## substitutional Ni on the Al sublattice at the (211) twin boundary in θ-CuAl₂, one segregated atom for every 0.74 nm² of boundary
PBEsol results
remark: not checked against measurements
solute-induced change in the work of separation per solute atom in the Rice-Wang model, lowest-energy site on either fracture surface (negative = embrittling): 0.08 eV